We ran HISS on oxygen-vacancy–nitrogen complex near the interface of an amorphous SiO₂ film on amorphous InGaZnO₄ (2.2 Å into the amorphous InGaZnO4 from interface 1) (remark: one site in one model; a metastable level in HSE06; includes a wider rearrangement of the stack; the same calculation in HSE06 missed its lab check) and found that its (+1/0) charge transition level above the a-InGaZnO₄ VBM is 1.87 eV.
When oxygen-vacancy–nitrogen complex near the interface of an amorphous Al₂O₃ film on amorphous InGaZnO₄ (1.5 Å into the amorphous InGaZnO4 from interface 1) is calculated with HISS (remark: one site in one model; a nearby site is lower; a lower state of another sort isn't counted; the same calculation in HSE06 missed its lab check), the (+3/+2) charge transition level above the a-InGaZnO₄ VBM is 2.22 eV.